BiIn2SbTe6 (Pm), +1.5% biaxial strain in the (001) plane
functional: r2SCAN+D3(BJ)
computed minimum direct band gap: 0.482 eV

TiPH (F-43m, no. 216)
functional: PBEsol
density of electronic states g(E) within roughly 0.2 eV on either side of the Fermi level: 0.617 states/eV per atom
avg. Fermi velocity v_F: 2.591 10⁵ m/s

Sr2NH (strontium nitride hydride) (P-3m1, no. 164)
functional: PBEsol
average volume per atom: 19.0 Å³ per atom

CaNaAt3 (P6_3/mmc, no. 194), at a pressure of 3 GPa
functional: r2SCAN
computed minimum direct band gap: 2.073 eV